Calculations on AlGeTe₃ (P-31m, #162) with r2SCAN shifted to the HSE06 gap + spin-orbit coupling yield a long-wavelength index of refraction of 3.30, an electronic dielectric constant of 10.9, an index of refraction at 589 nm of 4.23, a birefringence in the long-wavelength limit of 0.669, an optical anisotropy Δn (589 nm) of 1.263 and a direct optical absorption onset E_onset at 1 μm⁻¹ of 1.72 eV.
Calculations on Sr2RhAu3In4 (P-4m2) with DFT (r2SCAN) yield a Bader partial charge averaged over Sr sites of 1.45 e, a Bader partial charge averaged over Rh sites of -0.75 e, a Bader partial charge averaged over Au sites of -1.16 e and a Bader partial charge averaged over In sites of 0.33 e.
Calculations on BiAuSrBa (F-43m, #216) with r2SCAN+rVV10 yield a mean atomic volume of 33.3 Å³ per atom.
Calculations on In₃Ag₂Ba₃ (Cmcm, #63) with DFT (r2SCAN) yield a formation energy per atom of -0.43 eV/atom.
Calculations on AlAgMg (Pnma, #62) with DFT (r2SCAN) yield a main component V_zz of the EFG tensor at Mg of 0.80 ×10²¹ V/m², an asymmetry parameter η of the Mg EFG tensor of 0.18, a magnitude of C_Q(Mg) of 3.87 MHz, a highest zero-field quadrupole resonance frequency of the Mg nuclei of 1.15 MHz, a main component V_zz of the EFG tensor at Ag of 7.92 ×10²¹ V/m² and an asymmetry parameter η of the Ag EFG tensor of 0.52.
With DFT (r2SCAN), we obtain for AuCu₆Ge₂ (P-62m, #189) a ρλ product along the least favorable axis of 13.6 ×10⁻¹⁶ Ω m².
Calculations on Rh₃CrNa₄S₈ (R-3m, #166) with DFT (r2SCAN) yield a main component V_zz of the EFG tensor at Cr of 1.70 ×10²¹ V/m², an asymmetry parameter η of the Cr EFG tensor of 0.00, a magnitude of C_Q(Cr) of 6.17 MHz, a highest zero-field quadrupole resonance frequency of the Cr nuclei of 3.08 MHz, a main component V_zz of the EFG tensor at Rh of 2.28 ×10²¹ V/m² and an asymmetry parameter η of the Rh EFG tensor of 0.79.
Calculations on CoAg₂F₆ (P2₁/c, #14) with r2SCAN+U yield a Néel temperature T_N of 17 K, a mean-field transition temperature T_MF of 222 K, a paramagnetic Curie–Weiss temperature of 11 K, an energy width of the spin-wave spectrum of 471 meV and a speed of the fastest magnons of 1.8 km/s.
With DFT (r2SCAN), we obtain for BaMgSn (Pnma) a mean atomic volume of 32.5 Å³ per atom.
With DFT (r2SCAN), we obtain for BiSc₄S₂ (Cmcm, #63) a C11 of 156 GPa, a C12 of 62.5 GPa, a C13 of 51.7 GPa, a C22 of 118 GPa, a C23 of 73.7 GPa and a C33 of 140 GPa.
With DFT (r2SCAN), we obtain for CoNi (P-3m1) an ω_p of 6.92 eV, a square root of the mean-square Fermi velocity of 5.21 ×10⁵ m/s, a resistivity–mean free path product (ρλ) of 6.79 ×10⁻¹⁶ Ω m², an ω_p,min of 6.38 eV, a maximum plasma energy ħω_p of 7.17 eV and a ρλ along the most favorable axis of 5.77 ×10⁻¹⁶ Ω m².
With DFT (r2SCAN), we obtain for SnNiSrAs (Cmcm, #63) an unscreened intraband plasma energy of 3.80 eV, a lowest of the three principal unscreened plasma energies of 2.94 eV, a lowest plasmon frequency of 14.03 eV, a −ε′/ε″ (633 nm) of 0.01, an α_s (opaque sample) of 46 % and a VLT (10 nm film) of 32 %.
Calculations on GaAu₂Na₆ (R-3m, #166) with DFT (r2SCAN) yield a main component V_zz of the EFG tensor at Ga of -5.65 ×10²¹ V/m², an asymmetry parameter η of the Ga EFG tensor of 0.00, a magnitude of C_Q(Ga) of 23.4 MHz and a highest zero-field quadrupole resonance frequency of the Ga nuclei of 11.7 MHz.
Calculations on PtK₂P₂ (Cmcm, #63) with r2SCAN+rVV10 yield a c-axis hole effective mass of 0.14 m_e, a hole effective mass along b of 17 m_e and a hole effective mass along a of 35 m_e.
Calculations on RhCr₃V₄ (P4/mmm, #123) with DFT (r2SCAN) yield a first-neighbor distance r(V–Cr) of 2.54 Å and a first-neighbor distance r(V–Rh) of 2.58 Å.
Calculations on NbPd14Zn (P4/mmm) with DFT (r2SCAN) yield a mean atomic volume of 14.9 Å³ per atom.
With r2SCAN+rVV10, we obtain for Bi₄La₅Se (Immm, #71) an optical absorption per unit volume of a small spherical particle in water between 400 and 700 nm of 11 μm²/μm³ and an optical absorption per unit volume of a small spherical particle in water between 700 and 1350 nm of 3.4 μm²/μm³.
With DFT (r2SCAN), we obtain for PtIrCoTi (Pmmm, #47) a L* (CIELAB colour) of 82, a color coordinate a* of 1, a b* value of -3 and a C*_ab of 3.
With DFT (r2SCAN), we obtain for Fe₃Mn₂ (P4/mmm, #123) a ρλ product along the least favorable axis of 29.7 ×10⁻¹⁶ Ω m² and a spin polarisation of the current of 17 %.
Calculations on Ag₃La₄Sb₈ (I-42m, #121) with r2SCAN+rVV10 yield a L* (CIELAB colour) of 71, a color coordinate a* of -2, a b* value of -5 and a C*_ab of 5.
Calculations on BePt₂Nb (P4/mmm, #123) with DFT (r2SCAN) yield an unscreened intraband plasma energy of 5.84 eV, a lowest of the three principal unscreened plasma energies of 5.06 eV, a −ε′/ε″ (633 nm) of 0.01, an α_s (opaque sample) of 39 %, a VLT (10 nm film) of 18 % and a width of the photon-energy range with hyperbolic dispersion of 0.00 eV.
With r2SCAN shifted to the HSE06 gap, we obtain for CuAgY₂O₄ (P-6m2, #187) a RI at 589 nm (polarization ⊥ c) of 2.16 and a refractive index for 589 nm light polarised parallel to the c-axis of 2.04.
Calculations on CeH₂I₃ (P-1, #2) with r2SCAN+rVV10 yield a hole effective mass along b of 26 m_e.
With DFT (r2SCAN), we obtain for Ru₂InO₆ (P-3m1, #164) a mean atomic volume of 12.1 Å³ per atom.